We ran r2SCAN+rVV10 on TiNiTe₃ (P6₃mc) and found that its formation energy is -0.5 eV atom⁻¹.
We ran LDA on the (011) surface of Na3SbS4 (C2) and found that its specific surface energy is 0.3 J/m².
When V₆CN (P4₂nm) is calculated with r²SCAN, the formation energy is -0.6 eV atom⁻¹.
When Sr2BiInO6 (P21/c) is calculated with r2SCAN+rVV10, the calculated bandgap is 1.5 eV.
We ran r2SCAN, harmonic on W₂Rb₃Si₂N₈ (P4̄m2) and found that its lowest Γ-point optical phonon frequency (r2SCAN, negative if imaginary) is 37 cm^-1, its highest optical phonon frequency at the Gamma point calculated with r2SCAN without LO/TO splitting is 1192 cm^-1, its r2SCAN frequency of the softest cell-doubling mode (imaginary shown as negative) is 13 cm^-1, its wavenumber of the largest imaginary mode at the r²SCAN level (written as negative, 0 if absent) is 0 cm^-1, its maximum phonon frequency (r2SCAN) is 1196 cm^-1 and its phonon DOS centroid (r2SCAN) is 386 cm^-1.
We ran r2SCAN+rVV10 on Mg3ZnO4 (I4/mmm) and found that its V/N is 9 Å3/atom.
When W₃PbLi₂O₁₂ (P2/c) is calculated with r2SCAN+U, the total magnetic moment per atom is 0.0 μB/atom.
When Be₂MgY₂Si₂O₁₀ (P2₁/c) is calculated with r²SCAN, the mass per unit volume is 3.99 g cm⁻³, the E_compound − E_competing phases is 82 meV per atom and the E_coh per atom is 6.52 eV atom⁻¹.